Simulation summary

## H-covered GaN(000-1), neutral Ca atom on Ga's site, H on three top atoms in four, 1.05 nm² cell
r²SCAN+rVV10 results
remark: includes a rearrangement of the surface; the polar slab has an unscreened field
Bader charge of the Ca atom in the fourth atomic layer: 1.44 e